Simulation summary

orthorhombic ordered Mg₀.₈Cd₀.₂O [Immm], (010)-oriented surface, slab thickness = 8.7 Å by DFT (PBEsol) -> surface energy 0.81 J/m²
rhombohedral GeSb₂Se₄ [R3m], ultrathin sheet, 2 layers thick by DFT-LDA -> cleavage energy 0.37 J/m²
monoclinic SnGe₂Si₃N₈ [Pm] by r2SCAN meta-GGA -> calculated widest gap near the Fermi level 2.943 eV, calculated gap between filled and empty levels 2.943 eV
monoclinic ordered Ge₀.₄Si₀.₆ [C2/m] by DFT-LDA -> calculated smallest direct gap 0.727 eV
W₂MoS₆, neutral molybdenum vacancy in a sheet, 36-atom supercell by HSE06 hybrid DFT -> ionization energy 6.14 eV
trigonal AlGaInAs₃ [P3m1], (112̄0)-oriented surface, slab thickness = 6.3 Å by revPBE+D3(BJ) -> electron affinity 4.54 eV
Y₂C₂IBr, chlorine-for-bromine substitution in a sheet, 1-in-4 replacement by DFT (PBE) -> lattice constant a 3.842 Å, lattice constant b 7.155 Å, height between the outermost atoms 6.816 Å, mean distance from the doped site to its 3 nearest neighbours 2.830 Å, change in area per atom -0.550 %
trigonal YAlO₃ [P3m1], (112̄0)-oriented surface, slab thickness = 5.0 Å by DFT (PBE) -> electron affinity 2.48 eV